{"formula": "Sr2TiNbO6", "sg": "P4/mmm", "xc": "r2SCAN meta-GGA", "lattice constant a [Å]": 3.982, "lattice constant c [Å]": 7.954, "density [g/cm³]": 5.425, "mean distance to the nearest neighbour [Å]": 2.135, "shortest distance from Ti to its first shell of neighbours [Å]": 1.977, "longest distance from Ti to its first shell of neighbours [Å]": 1.991}